Computed values

We ran r2SCAN+rVV10 on a (0001) slab in vacuum with 6 cation layers cleaved from bulk wurtzite ZnO (space group P6_3mc) (2×2 slab, positive and negative faces covered with NH2⁻ and H⁺, respectively, at 4 per 36 Å² each) (remark: not checked against measurements; some molecules are loosely bound and turn easily; sensitive to the arrangement of H) and found that its vacuum level at the polarization's positive face minus that at its negative face is -0.12 eV.
We ran LDA on r2SCAN+rVV10 geometries on a free-standing (101) film of 8 cation layers cut from polar orthorhombic (Pca21) Hf0.5Zr0.5O2 (polar axis c, Hf and Zr in alternate planes, at -3% biaxial strain, bare) (remark: not checked against measurements; it may have no barrier to the lower form; only metastable) and found that its vacuum level at the polarization's positive face minus that at its negative face is -2.28 eV.
We ran r2SCAN on r2SCAN+rVV10 geometries on a free-standing (0001) film of 6 cation layers cut from wurtzite (P63mc) GaN (2×2 cell, with 2 × (NH2⁻ added on the positive face and H⁺ added on the negative face) per 35 Å² cell) (remark: not checked against measurements; unsure, as the film's gap is nearly or fully closed in r2SCAN+rVV10; sensitive to the arrangement of H) and found that its vacuum level at the polarization's positive face minus that at its negative face is -3.42 eV.